orthorhombic Mg5Cs6As4S2 (Ibam, #72) was studied in HSE06+D3, where its magnetization M equals 0.0 μB/atom.

Within r²SCAN+rVV10, orthorhombic GaCuCs2As2 (Ibam, #72) is found to have a magnetization M of 0.0 μB/atom.

Within PBEsol, orthorhombic CaY4AgSiBi (Fmmm, #69) is found to have a magnetization M of 0.0 μB/atom.

trigonal Nb2SnBiS4 (P3m1, #156) was studied in r²SCAN+rVV10, where its magnetization M equals 0.0 μB/atom.

rhombohedral Rb14Si4Te3F24 (R3, #146) was studied in r2SCAN, where its magnetization M equals 0.0 μB/atom.

tetragonal CuKO (I4_1/acd, #142) was studied in HSE06, where its magnetization M equals 0.0 μB/atom.

tetragonal UN2 (P4_2/mnm, #136) was studied in r2SCAN, where its magnetization M equals 0.0 μB/atom.

Within r2SCAN, monoclinic Al40BiN39 (Cm, #8) is found to have a magnetization M of 0.0 μB/atom.